Simulation summary

harmonic transition-state theory on r²SCAN+rVV10//rev-vdW-DF2 run on the reaction Si2H6* → 2 SiH3* on Si-terminated C54-TiSi2(111) precovered with 4.4 CH3CH(CH3)O per nm², 1.36 nm² cell (remark: the same calculation in rev-vdW-DF2 missed its lab check on clean surfaces' barriers; the surface itself rearranges; the layer rearranges into a lower form than its reference; an adsorbed state may be short-lived; the layer has a lower arrangement that the search missed; counts from the reactant's rearranged layer; the top may be too high, as its layer is in a higher form than the reactant's; the search may have missed a lower arrangement of the layer; only an estimate, as no saddle converged) finished: base-10 logarithm of the forward reaction rate constant in s⁻¹ at 200 °C = -2.8, base-10 logarithm of the forward reaction rate constant in s⁻¹ at 300 °C = -0.8, base-10 logarithm of the forward reaction rate constant in s⁻¹ at 400 °C = 0.6
harmonic transition-state theory on optB88-vdW//rev-vdW-DF2 run on the reaction cyclo[CH(SiCl2)CHCHCHCH]* → (Cp)* + SiCl2* on Ni/Si-terminated NiSi(010) (axes b < a < c) (remark: the same calculation in rev-vdW-DF2 missed its lab check on barriers) finished: base-10 logarithm of the forward reaction rate constant in s⁻¹ at 200 °C = 2.3, base-10 logarithm of the forward reaction rate constant in s⁻¹ at 300 °C = 4.2, base-10 logarithm of the forward reaction rate constant in s⁻¹ at 400 °C = 5.5, log10 of the reverse rate constant in s⁻¹ at 300 °C, per site at unit coverages = 3.1